Computed values

PBEsol on HSE06 geometries gives the N-Nb pair (NO–NbZr) in baddeleyite (ZrO2) (charge -1, spin 1/2, on the O site with 4 Zr at a mean 2.21 Å, about C1 symmetry, nucleus: Nb with 6 O at 2.03 to 2.28 Å and 1 N at 2.04 Å, part of the defect and with the most spin) (remark: transition-metal guests' couplings missed their lab check; much of the isotropic part may be the PAW potential's error; the PAW potential put a test molecule's isotropic part far off; the orbital term is left out, and may be large) a ⁹³Nb isotropic hyperfine coupling constant of -123 MHz.